DFT results

compound	space group	case	theory	volume [Å³ per atom]
SnGeBi2Te5	No. 8	uniaxially strained by +3.6% along [100]	PBEsol	33.1